compound, space group, method, remark, total magnetic moment per atom [Bohr magnetons per atom], measured
Li₂Mg₃N₁₀W₅, R3m, DFT-r2SCAN, -, 0.00, -
Bi₂O₆Te, P321, DFT-r2SCAN, -, 0.00, -
Ni₃Y, I4̄2d, DFT-r2SCAN, -, 0.17, Ni3Y (R-3m): saturation moment per atom 0.04 μB
rhombohedral RbGeI3, R3m, r²SCAN+rVV10, -, 0.00, -
anti-Ruddlesden-Popper Ba₄OSb₂, I4/mmm, DFT-r2SCAN, -, 0.00, -
AsBaCrLiMgO₁₂PTl, P3̄, DFT-r2SCAN, -, 0.00, -
Cu2SiSe3, Cc, HSEsol, -, 0.00, -
L10 NiPd, P4/mmm, DFT-r2SCAN, -, 0.60, -
CeF₈HgNa₂, P4/nmm, DFT-r2SCAN, -, 0.00, -
SZn, R3m, DFT-r2SCAN, -, 0.00, -
CsSi27Sb3, Cmmm, DFT-r2SCAN, -, 0.00, -
BGe₂Pt₄Si, P2₁, DFT-PBEsol, -, 0.00, -
Zr12As13, R-3m, DFT-r2SCAN, -, 0.00, -
KO₃V, Cm, DFT-r2SCAN, -, 0.00, -
P₂Pd₂Tl, I4/mmm, DFT-r2SCAN, -, 0.00, -
HfMoN₅Si₂, R3m, DFT-r2SCAN, -, 0.00, -
N₂Te₃Y₄, Pnma, DFT-r2SCAN, -, 0.00, -
CdO₃Zn₂, Cmc2₁, r²SCAN+rVV10, -, 0.00, -
FHMgO₁₁Si₄V₂, P1, r²SCAN+U, -, 0.00, -
C15b LaMgNi₄, -, DFT-r2SCAN, the magnetic order is undecided, 0.12, -
ordered ScSiTe₁.₅S₁.₅, P1, r²SCAN+rVV10, -, 0.00, -
HfMoO₁₀V₂, Pmn2₁, r²SCAN+rVV10, -, 0.00, -
MgMoN₄Rb₄, I222, DFT-r2SCAN, -, 0.00, -
Cd₃₁MoSe₈Te₂₄, Cmm2, r²SCAN+rVV10, the magnetic order is undecided, 0.06, -